Simulation summary

HfRh3B in Pm-3m was studied in DFT-r2SCAN, where its plasma energy equals 0.53 eV, its r.m.s. Fermi speed equals 3.15 ×10⁵ m/s and its electrical resistivity times electron MFP equals 637 ×10⁻¹⁶ Ω m².
Ta3MnB7 in Cmcm, orthorhombic was studied in DFT-r2SCAN, where its plasma energy equals 3.69 eV, its r.m.s. Fermi speed equals 3.99 ×10⁵ m/s, its electrical resistivity times electron MFP equals 15.8 ×10⁻¹⁶ Ω m², its lowest Drude plasma frequency equals 3.49 eV, its plasma frequency along the direction where it is highest equals 3.91 eV and its ρ × λ (best axis) equals 14.9 ×10⁻¹⁶ Ω m².